## KAg3HfTe4 [P-43m]
hybrid DFT (HSE06) results
mean atomic volume: 36.2 Å³/atom

## Sr2CuSb [Fm-3m]
DFT (PBEsol) results
mean atomic volume: 28.6 Å³/atom

## Zn4SeTe2S [Cm]
hybrid DFT (HSE06) results
mean atomic volume: 25.1 Å³/atom

## Pt2Al3 [P63/mmc], at 6 GPa
DFT (PBEsol) results
mean atomic volume: 16.3 Å³/atom

## NaB6C [Amm2]
DFT (PBEsol) results
mean atomic volume: 8.0 Å³/atom

## Pb4SSeTe2 [Pmm2]
DFT (r2SCAN) results
mean atomic volume: 31.5 Å³/atom

## Fe6PtPdNi2 [P4mm], -1.5% biaxial strain in the (001) plane
MACE-MPA-0 (machine-learned potential) results
mean atomic volume: 12.6 Å³/atom

## Hg2Cd6S7Se [P3m1], +2% biaxial strain in the (11-20) plane
hybrid DFT (HSE06) results
mean atomic volume: 26.6 Å³/atom

## TiPtO4 [P2/m]
MS-B86bl results
mean atomic volume: 10.9 Å³/atom

## W3TaSi8 [Cmmm]
MACE-MPA-0 (machine-learned potential) results
mean atomic volume: 13.7 Å³/atom

## Hf2ZrNbS8 [P3m1], -0.8% uniaxial strain along [1-100]
r²SCAN+D3(BJ) results
mean atomic volume: 21.5 Å³/atom

## LaRhNiSnSb [P4/nmm], -3% biaxial strain in the (100) plane
DFT (r2SCAN) results
mean atomic volume: 20.0 Å³/atom

## Cu4Si [I4/m], +0.5% uniaxial strain along [110]
PET-OMat-S (machine-learned potential) results
mean atomic volume: 11.9 Å³/atom

## YTeF [P63/mmc]
DFT-LDA results
mean atomic volume: 23.2 Å³/atom

## ordered In0.4Ga0.6P [Imm2]
MACE-MPA-0 (machine-learned potential) results
mean atomic volume: 23.2 Å³/atom

## ScRuIn5 [P4/mmm]
vdW-DF2 results
mean atomic volume: 25.2 Å³/atom